Formula  Case  Theory  Remark  Result
Si(111):Cl with one Cl per top Si  etch step (*Si)3SiCl + HCl(g) → (*Si)2SiCl2 + *SiH (HCl breaking the Si-Si back bond), 1.15 nm² supercell  r2SCAN+rVV10  not checked against measurements  adsorption energy of the reactant in the initial state, negative when bound -0.15 eV
low-cristobalite SiO<sub>2</sub>(101) with 4.9 single silanol groups per square nanometre  reaction O-SiH3* + H2O2 → O-SiH2(OH)* + H2O (oxidant's insertion; following O-H* + SiH3(NiPr2) → O-SiH3* + HNiPr2; the grafted Si is bonded to one O of the surface), 1.63 nm² supercell  ωB97M-V//r2SCAN+rVV10  not checked against measurements  ΔE<sub>ads</sub> before reaction (negative if bound) -0.66 eV; E<sub>rxn</sub> (separated products vs. separated reactants) -5.07 eV; pre-desorption reaction energy, from separated reactants to adsorbed products -5.46 eV; ΔE<sub>des</sub> of the gaseous product 0.39 eV